Compound; Case; Functional; Remark; Result
gaseous Co(NH2)(chd)⁺; quartet, cation of: amido(1,3-cyclohexadiene)cobalt; ωB97X-D3(BJ); a ground state's spin is unsure; zero-point energy 4.082 eV
gaseous P(CF3)2⁺; singlet, rearranged, cation of: bis(trifluoromethyl)phosphorus; ωB97X-D3(BJ); -; zero-point energy 0.808 eV
gaseous InI⁻; doublet, anion of: indium monoiodide; ωB97X-D3(BJ); -; "zero-point energy 0.009 eV; harmonic wavenumber 142 cm-1"
gaseous SiEtCl⁺; doublet, cation of: chloro(ethyl)silicon; ωB97X-D3(BJ); -; zero-point energy 1.817 eV
gaseous LuOCl⁻; doublet, anion of: chlorooxolutetium; ωB97X-D3(BJ); -; zero-point energy 0.074 eV
gaseous NbO(NH2)⁺; doublet, cation of: amidooxoniobium; ωB97X-D3(BJ); -; "zero-point energy 0.780 eV; lowest harmonic wavenumber 227 cm-1; highest harmonic wavenumber 3602 cm-1"
gaseous CuCl(vtms)⁺; doublet, rearranged, cation of: chloro(vinyltrimethylsilane)copper; ωB97X-D3(BJ); -; zero-point energy 4.262 eV
gaseous SiMe(SiH3)⁻; doublet, anion of: methyl(silyl)silicon; ωB97X-D3(BJ); -; zero-point energy 1.626 eV
gaseous Ru(CO)2(N2)⁻; doublet, anion of: dicarbonyl(dinitrogen)ruthenium; ωB97X-D3(BJ); -; "zero-point energy 0.628 eV; lowest harmonic wavenumber 48 cm-1; highest harmonic wavenumber 2132 cm-1"
gaseous Pt(CO)3(NH3); name: amminetricarbonylplatinum; ωB97X-D3(BJ); -; zero-point energy 1.655 eV
gaseous NbF5(OH2); name: aquapentafluoroniobium; ωB97X-D3(BJ); -; zero-point energy 1.006 eV
gaseous Si(tBu)Cl3⁻; doublet, anion of: (tert-butyl)trichlorosilane; ωB97X-D3(BJ); -; zero-point energy 3.441 eV